Simulation summary

Formula	Symmetry	Method	Remark	Maximum zone-center phonon frequency (no LO-TO splitting) [cm⁻¹]
Ti2Fe	I4/mmm	PET-OMat-S (machine-learned potential)	without LO-TO splitting	348
Na2AlScTe4	P2/m	DFT-PBEsol	without LO-TO splitting	277